Formula; Symmetry; Theory; Remark; Result
AlGa₄Mn; I4/mcm; r²SCAN; -; "maximum local moment m_max 2.76 μ_B; μ_0M_s 0.00 T; Fermi-level spin polarization magnitude 0.00 %; E(lowest non-FM order) − E(FM) -39 meV per magnetic atom"
ScCoRhIn; F-43m; r²SCAN; -; "maximum local moment m_max 1.39 μ_B; μ_0M_s 0.00 T; Fermi-level spin polarization magnitude 0.00 %; E(lowest non-FM order) − E(FM) -72.5 meV per magnetic atom"
Ag₈F₄₈MoV₇; C2/m; r²SCAN; the magnetic order is undecided; "maximum local moment m_max 0.43 μ_B; μ_0M_s 0.01 T; E(lowest non-FM order) − E(FM) 0.0 meV per magnetic atom"
GdAg8Hg16Ga7S32; P-42m; r²SCAN; the magnetic order is undecided; "maximum local moment m_max 6.96 μ_B; μ_0M_s 0.05 T; E(lowest non-FM order) − E(FM) 0.0 meV per magnetic atom"
Fe₇Ge₈Ni₈; F4̄3m; r²SCAN; -; "maximum local moment m_max 3.13 μ_B; μ_0M_s 0.84 T; Fermi-level spin polarization magnitude 100 %; E(lowest non-FM order) − E(FM) 62 meV per magnetic atom"
Ba₂IrNiO₆; P3m1; r²SCAN+U; -; "maximum local moment m_max 1.76 μ_B; μ_0M_s 0.06 T; Fermi-level spin polarization magnitude 48 %; E(lowest non-FM order) − E(FM) -13 meV per magnetic atom"
CoCuSn₂Y₂; P2₁/m; r²SCAN; -; "maximum local moment m_max 1.59 μ_B; μ_0M_s 0.00 T; Fermi-level spin polarization magnitude 0.00 %; E(lowest non-FM order) − E(FM) -4 meV per magnetic atom"
Cd₈EuHg₂₃S₃₂; P4̄2m; r²SCAN+rVV10; the magnetic order is undecided; "maximum local moment m_max 6.62 μ_B; μ_0M_s 0.05 T; E(lowest non-FM order) − E(FM) 0.0 meV per magnetic atom"
MnNa₂O₆Te; P3̄1c; r²SCAN+rVV10; -; "maximum local moment m_max 2.48 μ_B; μ_0M_s 0.00 T; E(lowest non-FM order) − E(FM) -3 meV per magnetic atom"
MoSn₆Ti₁₁; P3̄1m; r²SCAN; -; "maximum local moment m_max 0.90 μ_B; μ_0M_s 0.00 T; Fermi-level spin polarization magnitude 0.00 %; E(lowest non-FM order) − E(FM) -15 meV per magnetic atom"
Fe₂GePt; P4/mmm; r²SCAN; -; "maximum local moment m_max 2.98 μ_B; μ_0M_s 1.24 T; Fermi-level spin polarization magnitude 31 %; E(lowest non-FM order) − E(FM) 6.2 meV per magnetic atom"
BaFeKS₄; Pnma; r²SCAN+rVV10; -; "maximum local moment m_max 2.55 μ_B; μ_0M_s 0.20 T; Fermi-level spin polarization magnitude 100 %; E(lowest non-FM order) − E(FM) 25 meV per magnetic atom"
CuLiO₂; R3̄m; r²SCAN+U+rVV10; -; "maximum local moment m_max 0.99 μ_B; μ_0M_s 0.00 T; E(lowest non-FM order) − E(FM) -12 meV per magnetic atom"
GdIn₁₃Se₂₁; R3; r²SCAN+rVV10; the magnetic order is undecided; "maximum local moment m_max 6.98 μ_B; μ_0M_s 0.08 T; E(lowest non-FM order) − E(FM) 0.0 meV per magnetic atom"
O1-cobalt(IV) oxide; -; r²SCAN; the magnetic order is undecided; "maximum local moment m_max 0.86 μ_B; μ_0M_s 0.00 T"
Mo₂O₈Rb₃; C2/c; r²SCAN+U; the magnetic order is undecided; "maximum local moment m_max 0.43 μ_B; μ_0M_s 0.05 T; E(lowest non-FM order) − E(FM) 0.0 meV per magnetic atom"
C₅Sc₄Ta₂; C2/m; r²SCAN; the magnetic order is undecided; "maximum local moment m_max 0.04 μ_B; μ_0M_s 0.05 T; Fermi-level spin polarization magnitude 6 %"
OTe₂Ti₂Tl; P4/mmm; r²SCAN; -; "maximum local moment m_max 0.67 μ_B; μ_0M_s 0.00 T; Fermi-level spin polarization magnitude 0.00 %; E(lowest non-FM order) − E(FM) -62 meV per magnetic atom"
As₆Bi₁₇GdSTe₁₇; P1; r²SCAN+rVV10; the magnetic order is undecided; "maximum local moment m_max 7.03 μ_B; μ_0M_s 0.06 T; E(lowest non-FM order) − E(FM) -1 meV per magnetic atom"
CaCo7Si3; I4/mmm; r²SCAN; the magnetic order is undecided; "maximum local moment m_max 2.07 μ_B; μ_0M_s 0.76 T; Fermi-level spin polarization magnitude 34 %; E(lowest non-FM order) − E(FM) 1 meV per magnetic atom"
Al₇FeNb₈O₃₂; Pm; r²SCAN; -; "maximum local moment m_max 3.84 μ_B; μ_0M_s 0.00 T; E(lowest non-FM order) − E(FM) -1 meV per magnetic atom"
Mn₁₁RhSe₁₂; C2/m; r²SCANh; -; "maximum local moment m_max 4.43 μ_B; μ_0M_s 0.10 T"
AlN₃Sc₄; Pmmn; r²SCAN; the magnetic order is undecided; "maximum local moment m_max 0.29 μ_B; μ_0M_s 0.05 T; Fermi-level spin polarization magnitude 7 %"
Ag₃Co₃MnO₈; P2/m; r²SCAN+U+rVV10; the magnetic order is undecided; "maximum local moment m_max 2.62 μ_B; μ_0M_s 0.22 T; E(lowest non-FM order) − E(FM) 0.0 meV per magnetic atom"
LaCu3O4; Pm-3n; r²SCAN; -; "maximum local moment m_max 0.38 μ_B; μ_0M_s 0.00 T; Fermi-level spin polarization magnitude 0.00 %; E(lowest non-FM order) − E(FM) -10 meV per magnetic atom"
CuMgO₂; Cmme; r²SCAN+U+rVV10; -; "maximum local moment m_max 0.63 μ_B; μ_0M_s 0.00 T; E(lowest non-FM order) − E(FM) -101 meV per magnetic atom"
Gd4Si2O7S3; I41/amd; r²SCAN; the magnetic order is undecided; "maximum local moment m_max 6.90 μ_B; μ_0M_s 0.00 T; E(lowest non-FM order) − E(FM) -2 meV per magnetic atom"
FeSbO₄ (ferric antimonate); P2/c; HSE06; -; "maximum local moment m_max 4.02 μ_B; μ_0M_s 0.00 T; E(lowest non-FM order) − E(FM) -11 meV per magnetic atom"
CsLi₃Ni₁₀O₁₈Te₂; C2/m; r²SCAN+U; the magnetic order is undecided; "maximum local moment m_max 1.67 μ_B; μ_0M_s 0.12 T; E(lowest non-FM order) − E(FM) -50 meV per magnetic atom"
Mn₄O₇; R3̄; r²SCAN+U; -; "maximum local moment m_max 4.10 μ_B; μ_0M_s 0.00 T; E(lowest non-FM order) − E(FM) -10 meV per magnetic atom"
Mn₅O₁₆Sc₃Ti₄; P1; r²SCAN+U; -; "maximum local moment m_max 4.17 μ_B; μ_0M_s 0.42 T; E(lowest non-FM order) − E(FM) -22 meV per magnetic atom"
Cr₈MnNi₃; C2/m; r²SCAN; -; "maximum local moment m_max 3.55 μ_B; μ_0M_s 0.39 T; Fermi-level spin polarization magnitude 15 %"